First-principles data

compound & space group & case & theory & remark & result \\
\hline
gas-phase conversion of MoCl$_{2}$I$_{2}$ to MoClI$_{3}$ via protonolysis by HI with release of HCl & - & - & ωB97X-D3(BJ) & - & Mo-Cl distance (reacting bond in the first reactant) 2.22 Å; Mo-Cl Mayer bond order (reacting bond in the first reactant) 1.13; Hirshfeld charge on the Mo in the first reactant 0.47 e; H-I distance (reacting bond in the second reactant) 1.61 Å; H-I Mayer bond order (reacting bond in the second reactant) 0.99 \\
MgO & Fm-3m & Tc on Mg's site, net spin 1 μB at charge 0 and 0 μB at charge -1 & r2SCAN & this method missed its lab check & transition level above valence band (0/-1) 4.49 eV; transition level below conduction band (0/-1) 1.21 eV \\
Pt(111) with a quarter monolayer of O adsorbed at fcc hollows in a (2×2) pattern & - & C atom (in C5H4N; bonded to H and 2 C; 3.7 Å above the adsorbate-free surface's top heavy atom) of reacted pyridine (split into C5H4N (on O and Pt) and H (on Pt)), coverage 0.94 per nm² & PBEsol ΔSCF on r2SCAN+rVV10 geometries & not checked against measurements; other products may be lower & core-level C 1s binding-energy shift (relative to C bonded to H and 2 C in gaseous pyridine, 1.39 and 1.39 Å from its heavy neighbours, after adding the adsorbate-free surface's work function) -0.91 eV \\
monoclinic hafnium dioxide & - & carbon substitutional on oxygen adjacent to a tin substitutional on hafnium (C$_{\mathrm{O}}$–Sn$_{\mathrm{Hf}}$), on the O site with 3 Hf neighbours at a mean 2.08 Å, net spin 0 μB at charge +2 and 1 μB at charge +1, in a metastable form at charge +2 & DD-r2SCAN & a lower electronic state was found; one charge is never the lowest (negative U); the host also self-traps holes; such values missed their lab check & emission width at 0 K (hole capture at charge +1) 0.54 eV \\
formation of Ir(C$_{2}$H$_{5}$)ClI(CO)$_{2}$ from IrCl(CO)$_{2}$ and CH$_{3}$CH$_{2}$I by gas-phase oxidative addition & - & - & transition-state theory with Eckart tunneling on PW6B95-D3(BJ)//ωB97X-D3(BJ) & the same calculation in ωB97M-V missed its lab check on rates; may be far slower at low pressure; backside and radical paths weren't searched & log10 of the rate constant in cm³ molecule⁻¹ s⁻¹ (100 °C, high-pressure limit) -16.1; log10 of the rate constant in cm³ molecule⁻¹ s⁻¹ (200 °C, high-pressure limit) -15.9; log10 of the rate constant in cm³ molecule⁻¹ s⁻¹ (300 °C, high-pressure limit) -15.8; log10 of the rate constant in cm³ molecule⁻¹ s⁻¹ (400 °C, high-pressure limit) -15.6 \\
amorphous Ta2O5 with 4.7 OH per nm² & - & reaction O-Ti(OiPr)3* + H2O → O-Ti(OH)(OiPr)2* + iPrOH (co-reactant's ligand exchange; following O-H* + Ti(OiPr)4 → O-Ti(OiPr)3* + iPrOH; the grafted Ti is bonded to two O and one OH of the surface), 1.27 nm² cell & transition-state theory on rev-vdW-DF2//r2SCAN+rVV10 & r2SCAN+rVV10 missed its lab check on barriers; one patch of a glass that a learned potential made; the barrier may be largely the molecule's release from another site; the products lie above the transition state & log10 of the rate constant of crossing the barrier in s⁻¹ (from the adsorbed state, 300 °C) 6.6; log10 of the rate constant of crossing the barrier in s⁻¹ (from the adsorbed state, 400 °C) 7.4 \\
hydroxylated α-Al$_{2}$O$_{3}$(1-102) (4.1 nm⁻² terminal OH, 4.1 nm⁻² bridging OH) & - & etch step *Al + *OH + HCl(g) + H2O(g) → *Al-Cl + H2O(g) + H2O(g) (HCl turning OH into H2O, with H2O as the proton's relay), 1.22 nm² cell & rev-vdW-DF2//r2SCAN+rVV10 & not checked against measurements; the path is probably at a poor site & reaction energy (from the separated reactants to the separated products) 0.01 eV; reaction energy (from the separated reactants to the adsorbed products, before desorption) -2.03 eV \\
Ca/Zr co-substituted wurtzite GaN with cation-site fractions of 16.7% Ca and 16.7% Zr & - & (0001) film at +2% biaxial strain, one quasi-random Ga32Ca8Zr8N48 cell, lowest unconstrained path found for polarization reversal in 48 formula units & LDA & not checked against measurements & switching barrier 72.1 meV per formula unit \\
gas-phase dissociation Mo(NMe2)2⁺ → Mo(NMe2) + NMe2⁺ (rearranged) & - & - & ωB97M-V//ωB97X-D3(BJ) & not checked against measurements & dissociation energy at 0 K 3.03 eV \\
HfF$_{3}$(ads) → HfF$_{2}$(ads) + F(ads) on HfN(100) with mixed Hf/N termination & - & - & optB88-vdW//rev-vdW-DF2 & this method puts whole depositions too far uphill & reaction energy (each species adsorbed separately) 0.19 eV \\
amorphous In-Zn oxide (In:Zn = 1:5) & - & O atom (bonded to 4 Zn; 2.94 Å from the defect) at an O vacancy holding two H (charge +2; as one H on metal and a hydroxyl; the missing O was bonded to 2 In and 2 Zn; nearest metals Zn at 1.9 Å, Zn at 1.9 Å, In at 2.6 Å, In at 2.9 Å and Zn at 3.3 Å) & r2SCAN & not checked against measurements; a learned potential made the glass; without the cell's charged background, about 0.2 eV higher per unit of positive charge; with the core hole its sign may differ & initial-state O 1s binding-energy shift (relative to its element's mean in the defect-free film) 0.16 eV; initial-state O 1s binding-energy shift (relative to the same atom without the defect) 0.07 eV \\
bare rutile GeO2(110) & - & ordered monolayer of the sulfonic acid C18H38O3S (R-SO3H → RSO3* + H*, R = octadecyl, H* on a surface anion), 4.2 molecules per nm², 3 per cell & BEEF-vdW on rev-vdW-DF2 geometries & this kind of calculation missed its lab check; sensitive to the slab's thickness; such changes were mostly too negative; not every molecule is bonded to the surface; protons moved, so the layer isn't quite the equation's product & change in work function on coating (the step in the vacuum level, with no band bending) -2.15 eV \\
amorphous In-Zn oxide (In:Zn = 1:2) & - & Zn atom (bonded to 4 O at 1.95 to 1.99 Å), defect-free, quenched sample 4 & LAK on r2SCAN geometries & such values missed their lab check; a learned potential made the glass & quadrupole coupling C_Q of ⁶⁷Zn 8.0 MHz \\
amorphous In-Ga-Zn oxide (In:Ga:Zn = 1:1:4) & - & O atom (bonded to 1 In and 3 Zn; 3.95 Å from the defect) at interstitial H (charge +1; as a hydroxyl; nearest metals Zn at 2.3 Å, Ga at 2.6 Å, Ga at 2.7 Å, In at 2.9 Å and Zn at 2.9 Å) & r2SCAN & not checked against measurements; a learned potential made the glass; without the cell's charged background, about 0.2 eV higher per unit of positive charge; with the core hole its sign may differ & initial-state O 1s binding-energy shift (relative to its element's mean in the defect-free film) 0.25 eV; initial-state O 1s binding-energy shift (relative to the same atom without the defect) -0.03 eV \\
the gas-phase ligand exchange Ti(CH3)2Cp2 + BH3 → TiH(CH3)Cp2 + BH2CH3 & - & - & ωB97X-D3(BJ) & - & Ti-H distance (new bond in the first product) 1.68 Å; Ti-H Mayer bond order (new bond in the first product) 0.90; Hirshfeld charge on the Ti in the first product 0.29 e; B-C distance (new bond in the second product) 1.56 Å; B-C Mayer bond order (new bond in the second product) 1.16; Hirshfeld charge on the B in the second product 0.18 e \\
a-InZnO (In:Zn = 2:1) & - & Zn atom (bonded to 4 O at 1.89 to 2.00 Å), defect-free, quenched sample 7 & LAK on r2SCAN geometries & such values missed their lab check; a learned potential made the glass & quadrupole coupling C_Q of ⁶⁷Zn 21.7 MHz \\
α-cristobalite SiO$_{2}$(101) with a single-silanol density of 4.9 nm⁻² & - & band of the Hf-O stretch of O bonded to Hf and Mg (mixed with the Mg-O stretch of O bonded to Hf and Mg; one mode per cell) at the reacting site after the step Mg-O-H* + HfCl4 → Mg-O-HfCl3* + HCl (earlier: MgCp2 binds at O-H and loses Cp as CpH, then H2O replaces the grafted group's Cp with OH, releasing CpH), 1.6 nm² cell & PBEsol & the product may have lower forms & mean length of the stretching bonds 1.826 Å \\
H-saturated Si(100)-2×1 (two H per dimer, one on each Si) & - & band of the Si-H stretch of SiH bonded to three Si (2 modes per cell) at the reacting site after the step Si-H* + CoCp2 → Si-C5H5* + CoH(C5H5), 1.2 nm² cell & PBEsol & not checked against measurements; the product may have lower forms & infrared intensity (per cell, field normal to the surface) 18 km/mol \\
Sc-doped rutile TiO$_{2}$ with 2 Sc replacing Ti and 1 O vacancy per 8 formula units & - & lowest arrangement found, (101) film clamped to the lattice of SnO2, space group P1, the ideal rutile cell's axes & PBEsol & not checked against measurements; the film keeps a shear from its dopants' order; undoped rutile TiO2 comes out much too soft; includes local shifts around the defects & ionic polarization from formal charges 8.1 μC/cm² \\
complex of WO(SiCl$_{3}$)F$_{3}$ with HF resulting from gas-phase silyl group transfer between WOF$_{4}$ and SiHCl$_{3}$ & - & singlet & r2SCAN-D4//ωB97X-D3(BJ) & not checked against measurements & enthalpy at 298 K relative to the separated reactants 96.7 kJ/mol \\
gas-phase conversion of WF$_{5}$I to WF$_{4}$I$_{2}$ via protonolysis by HI with release of HF & - & - & transition-state theory with Eckart tunneling on PW6B95-D3(BJ)//ωB97X-D3(BJ) & the same calculation in ωB97M-V missed its lab check on rates; part of the path wasn't followed, so the barrier may be higher & log10 of the rate constant in cm³ molecule⁻¹ s⁻¹ (100 °C, high-pressure limit) -27.8; log10 of the rate constant in cm³ molecule⁻¹ s⁻¹ (200 °C, high-pressure limit) -24.8; log10 of the rate constant in cm³ molecule⁻¹ s⁻¹ (300 °C, high-pressure limit) -22.8; log10 of the rate constant in cm³ molecule⁻¹ s⁻¹ (400 °C, high-pressure limit) -21.4 \\
Pd-doped (11-21)[1-100] symmetric tilt GB in hcp Ru & - & one solute atom per 0.84 nm² & PBEsol & the same calculation in r2SCAN missed its lab check & segregation energy from a substitutional site in bulk Ru (negative if bound) (most stable site) -0.26 eV \\
gas-phase ion-pair formation e⁻ + BMe2(NC4H8) → BMe(NC4H8)⁺ + CH3⁻ + e⁻ & - & ligand: pyrrolidino & r2SCAN-D4//ωB97X-D3(BJ) & not checked against measurements & thermochemical threshold energy at 0 K 9.77 eV \\
β-Si$_{3}$N$_{4}$(0001) with mixed NH$_{2}$ (6.0 per nm²) and NH (6.0 per nm²) termination & - & reaction CoCp(CO)2 → Co(C5H5)(CO)* + CO (neutral ligand's displacement), 1.50 nm² cell & r2SCAN+rVV10 & - & zero-point correction to the adsorption energy before reaction 0.02 eV; zero-point correction to the reaction energy (from the separated reactants to the separated products) -0.05 eV \\